Simulation summary

PBEsol on r²SCAN+rVV10 geometries predicts that a vacuum-separated Hf<sub>0.5</sub>Zr<sub>0.5</sub>O<sub>2</sub> (101) slab containing 6 cation planes and constructed from the tetragonal structure (space group P42/nmc) (indexed on a 3.6 × 3.6 × 5.2 Å cell, Hf and Zr in alternate planes, with 2 H2O taken up on each face, doped with 1 Si for Hf per 45 Å² cell, dopants in the outermost cation layer at the face with the higher vacuum level before doping) (remark: the same calculation in r2SCAN+rVV10 missed its lab check) has a segregation energy, E(Si at this site) − E(Si at slab center) of -0.388 eV per Si.